First-principles data

crystal; case; theory; remark; infrared intensity (per cell, field normal to the surface) [km/mol]
a-SiO2 surface at a coverage of 4.1 OH/nm²; band of the umbrella of CH3 bonded to O (3 modes per cell) at the reacting site after the step O-H* + Si(nPr)(OMe)3 → O-Si(OMe)3* + C3H8, supercell cross-section 1.5 nm²; r²SCAN+rVV10; "not checked against measurements; one small patch, and a learned potential made the glass; the product may have lower forms"; 2.6